Computed values

1. single Ag adatom on one-layer WS2: HSE06+D3(BJ)//r2SCAN+rVV10 (remark: the same calculation in r2SCAN+rVV10 missed its lab check on metal adatoms) adsorption energy from the free atom (negative if bound) -0.714 eV